Calculated properties

At the DFT-PBEsol level, In2Au4BiSb (Amm2, orthorhombic) (ε = +1.6% along [010], all other strain components zero) shows an electronic DOS in a window of about ±0.4 eV centered on the Fermi energy of 0.388 states/eV per atom and a uniaxial normal stress (compression negative) of 1.566 GPa.